DFT results

Within rMS-RPBEl, the (010) face of pucherite (bismuth vanadate) (11.9 Å film) (remark: doubtful: it includes the strain energy of another functional's geometry) is found to have a surface energy σ of 0.1 J m-2.
Within GGA-PBEsol, the (010) face of RbSbF3Br (P-1) (20.4 Å film) is found to have a surface energy σ of 0.2 J m-2.